{"formula": "tetragonal ZrMo5", "sg": "No. 123", "xc": "PET-OMat-S (machine-learned potential)", "lowest optical phonon at the zone centre (negative if imaginary) [cm⁻¹]": 92.62}
{"formula": "hexagonal WMoS4", "sg": "No. 187", "xc": "r²SCAN+D3(BJ)", "lowest optical phonon at the zone centre (negative if imaginary) [cm⁻¹]": 28.99}
{"formula": "tetragonal ZrGaAl2", "sg": "No. 139", "case": "under an applied pressure of 15 GPa", "xc": "DFT (PBEsol)", "lowest optical phonon at the zone centre (negative if imaginary) [cm⁻¹]": 97.89}
{"formula": "cubic AlPd3", "sg": "No. 221", "xc": "vdW-DF-cx", "lowest optical phonon at the zone centre (negative if imaginary) [cm⁻¹]": 127.8}
{"formula": "orthorhombic Ga4AlP4Sb", "sg": "No. 44", "case": "-3% (001) biaxial strain", "xc": "GFN1-xTB (tight binding)", "lowest optical phonon at the zone centre (negative if imaginary) [cm⁻¹]": 24.69}
{"formula": "AuIn2", "sg": "Fm-3m", "case": "+0.75% uniaxial strain along [110]", "xc": "optB88-vdW", "lowest optical phonon at the zone centre (negative if imaginary) [cm⁻¹]": 106.5}
{"formula": "Fe2RuCd3", "sg": "P4/mmm", "xc": "SevenNet-l3i5 (machine-learned potential)", "remark": "doubtful: it relaxed to a cell whose proportions differ from the given one's by over 8%", "lowest optical phonon at the zone centre (negative if imaginary) [cm⁻¹]": -51.84}
{"formula": "Sr3SSe2", "sg": "P-3m1", "case": "-0.5% uniaxial strain along [1-100]", "xc": "HISS", "lowest optical phonon at the zone centre (negative if imaginary) [cm⁻¹]": 79.99}
{"formula": "Hf3Si2", "sg": "P4/mbm", "case": "+1% biaxial strain in the (001) plane", "xc": "PET-OMat-S (machine-learned potential)", "lowest optical phonon at the zone centre (negative if imaginary) [cm⁻¹]": 97.95}
{"formula": "rhombohedral In3Ga2N4As", "sg": "No. 160", "case": "+0.75% [0001] uniaxial strain", "xc": "r2SCAN meta-GGA", "lowest optical phonon at the zone centre (negative if imaginary) [cm⁻¹]": 45.24}
{"formula": "rhombohedral Ta3Nb2", "sg": "No. 166", "case": "using the Ta3Mo2 cell parameters", "xc": "DFT (PBEsol)", "lowest optical phonon at the zone centre (negative if imaginary) [cm⁻¹]": 123.5}
{"formula": "monoclinic ZnC4H4S4", "sg": "No. 5", "xc": "r2SCAN meta-GGA", "lowest optical phonon at the zone centre (negative if imaginary) [cm⁻¹]": 63.96, "mean electronic relative permittivity": 3.527, "long-wavelength refractive index (mean over directions)": 1.878}
{"formula": "monoclinic MgSnO3", "sg": "No. 11", "case": "+1.5% (001) biaxial strain", "xc": "rVV10", "lowest optical phonon at the zone centre (negative if imaginary) [cm⁻¹]": 85.21}
{"formula": "monoclinic Li2GeO3", "sg": "No. 9", "xc": "r2SCAN meta-GGA", "lowest optical phonon at the zone centre (negative if imaginary) [cm⁻¹]": 135.2}
{"formula": "FeB-type HfSi", "sg": "No. 62", "case": "+2.25% shear, axes [010] and [100]", "xc": "DFT (PBEsol)", "lowest optical phonon at the zone centre (negative if imaginary) [cm⁻¹]": 109.2}
{"formula": "Ag2SnSe2Te", "sg": "Cmc21", "xc": "DFT (PBEsol)", "lowest optical phonon at the zone centre (negative if imaginary) [cm⁻¹]": 20.37}
{"formula": "rhombohedral Al7As6Sb", "sg": "No. 160", "xc": "DFT (PBEsol)", "lowest optical phonon at the zone centre (negative if imaginary) [cm⁻¹]": 35.75}
{"formula": "tetragonal MgZr2Rh", "sg": "No. 99", "case": "under an applied pressure of 3 GPa", "xc": "HSE06 hybrid DFT", "lowest optical phonon at the zone centre (negative if imaginary) [cm⁻¹]": 133.0}
{"formula": "tetragonal MoRu2Al", "sg": "No. 123", "xc": "PET-OMAD-S (machine-learned potential)", "lowest optical phonon at the zone centre (negative if imaginary) [cm⁻¹]": 180.4}
{"formula": "GeInSbSe", "sg": "P3m1", "xc": "SevenNet-l3i5+D3(BJ) (machine-learned potential)", "lowest optical phonon at the zone centre (negative if imaginary) [cm⁻¹]": 20.92}
{"formula": "trigonal SrInSnH", "sg": "No. 156", "xc": "MACE-MPA-0 (machine-learned potential)", "lowest optical phonon at the zone centre (negative if imaginary) [cm⁻¹]": 88.06}
{"formula": "cubic ZrTiZn4", "sg": "No. 216", "xc": "PET-OMat-S (machine-learned potential)", "lowest optical phonon at the zone centre (negative if imaginary) [cm⁻¹]": 99.44}
{"formula": "TiIr7", "sg": "Fm-3m", "case": "-1% biaxial strain in the (001) plane", "xc": "GFN1-xTB (tight binding)", "lowest optical phonon at the zone centre (negative if imaginary) [cm⁻¹]": 84.02}
{"formula": "WMoO6", "sg": "R3m", "xc": "PET-MAD-S 1.6 (machine-learned potential)", "lowest optical phonon at the zone centre (negative if imaginary) [cm⁻¹]": -59.16}
{"formula": "trigonal GaBP2", "sg": "No. 156", "xc": "DFT (PBEsol)", "lowest optical phonon at the zone centre (negative if imaginary) [cm⁻¹]": 114.3}
{"formula": "tetragonal ScRh2Si2", "sg": "No. 139", "xc": "DFT-LDA", "lowest optical phonon at the zone centre (negative if imaginary) [cm⁻¹]": 144.9}
{"formula": "double perovskite Sr2AlNbO6", "xc": "DFT (PBEsol)", "remark": "doubtful: two programs disagree under PBEsol", "lowest optical phonon at the zone centre (negative if imaginary) [cm⁻¹]": -52.64}
{"formula": "trigonal HfW2O8", "sg": "No. 164", "case": "-0.8% (0001) biaxial strain", "xc": "rVV10", "remark": "doubtful: it relaxed to a cell whose proportions differ from the given one's by over 8%", "lowest optical phonon at the zone centre (negative if imaginary) [cm⁻¹]": 12.95}
{"formula": "rhombohedral Sr6Ca2N4Se", "sg": "No. 160", "case": "+1.6% biaxial strain in (0001), no Poisson relaxation", "xc": "PET-MAD-S 1.6 (machine-learned potential)", "lowest optical phonon at the zone centre (negative if imaginary) [cm⁻¹]": 54.62}
{"formula": "orthorhombic Cu2CdGeS2Se2", "sg": "No. 42", "xc": "DFT (PBEsol)", "lowest optical phonon at the zone centre (negative if imaginary) [cm⁻¹]": 49.24}
{"formula": "Ag4RhNi", "sg": "I422", "xc": "DFT (PBEsol)", "lowest optical phonon at the zone centre (negative if imaginary) [cm⁻¹]": 65.05}
{"formula": "CdZnSeTe", "sg": "I212121", "case": "at 8 GPa", "xc": "r2SCAN meta-GGA", "lowest optical phonon at the zone centre (negative if imaginary) [cm⁻¹]": 24.60}